Compound	Symmetry	System	Functional	Remark	Result
WS2	-	substitutional Br on the S site (BrS) in a sheet, substitution level 1/24	GGA-PBEsol	-	lattice parameter a 3.147 Å; thickness t measured between outermost atomic centres 3.445 Å; ⟨d⟩ from the doped site to its 3 NNs 2.633 Å; areal strain based on area per atom 0.100 %
(11-20) InGaNSb surface	P3m1	3.9 Å thick	GGA-PBEsol	-	EA 3.59 eV
(100) rutile-type IrO2 surface	-	9.1 Å thick	GGA-PBEsol	doubtful: it includes the strain energy of another functional's geometry	surface energy σ 2.33 J m-2
(11-20) InAl2Sb3 surface	P3m1	4.5 Å thick	PBEsol+D3	doubtful: it includes the strain energy of another functional's geometry	surface energy σ 0.60 J m-2
GaAlN2	P3m1	(11-20) surface, 4.8 Å film	SevenNet-l3i5 (machine-learned potential)	-	surface energy σ 1.97 J m-2
HfC	I4/mmm	neutral Hf vacancy, under +1% of biaxial strain in the (001) plane, 32-atom cell, Hf-rich	PET-OMat-S (machine-learned potential)	-	formation enthalpy 8.91 eV
V2MoRu	Fm-3m	-	r²SCAN	-	lattice parameter a 6.046 Å
Pd6ZnHg	P-6m2	neutral Pd vacancy (site 1 of 2), 24-atom cell	DFT-LDA	doubtful	average DOS within approximately ±0.4 eV of the Fermi level 0.760 states/eV per atom
(100) Sc2InAl2N5 surface	C2/m	17.6 Å thick	GGA-PBEsol	-	EA 3.50 eV
TiSnS4	P-3m1	neutral antisite S on the Sn sublattice (SSn), in-plane strain: -1.2% biaxial, plane: (0001), cell size: 24 atoms, μi = μi(pure element)	SevenNet-l3i5+D3(BJ) (machine-learned potential)	-	formation enthalpy 3.12 eV
(111) fluorite-type AuGa2 surface	-	10.7 Å thick	PBE+D3(BJ)	-	average DOS within approximately ±0.2 eV of the Fermi level 0.468 states/eV per atom
MgHgO2	C2	-	MACE-MPA-0 (machine-learned potential)	-	isotropic shear modulus μ (Hill approximation) 25.33 GPa; modulus of elasticity (Hill average) 69.84 GPa; C11 144.9 GPa; C12 49.13 GPa; C13 89.09 GPa; C33 123.1 GPa